Zn36C (P-3m1), ISPIN = 1 / r2SCAN / ρ 7.37 g/cm3 / cohesive energy per atom 1.55 eV atom⁻¹ / electronic density of states at the Fermi level N(E_F) 0.251 per eV per atom
Mn5Fe2(010) slab (C2/c) / r2SCAN / E_ads(O) from r2SCAN -1.50 eV / E_ads(N) from r2SCAN -1.38 eV / difference in adsorption energies (N minus O) at the r²SCAN level 0.124 eV
Be35MoO36 (P3m1) / r2SCAN / formation energy per atom -2.8 eV atom⁻¹
sinoite (Si2ON2) / G₀W₀@r2SCAN / calculated E_g^QP (G₀W₀) 7.64 eV